Simulation summary

At the r²SCAN level, TiSi2C3 [No. 156] (-3% strain along the [0001] axis, no transverse cell relaxation) shows an E_strain of 14.70 meV/atom and a σ (uniaxial, tension positive) of -14.06 GPa. According to rVV10, alpha-stannous oxide [No. 129] (ε_[110] = -1%, uniaxial) has an E_strain of 0.887 meV/atom and a σ (uniaxial, tension positive) of -1.541 GPa. According to r²SCAN, InKO2 [No. 194] (biaxially strained by +2% in the (11-20) plane, cell otherwise fixed) has an E_strain of 7.932 meV/atom and a mean in-plane stress (negative in compression) of 4.177 GPa. At the r²SCAN level, AlSr2AsO6 [No. 225] (+2% strain along the [111] axis, no transverse cell relaxation) shows an E_strain of 5.374 meV/atom and a σ (uniaxial, tension positive) of 7.862 GPa.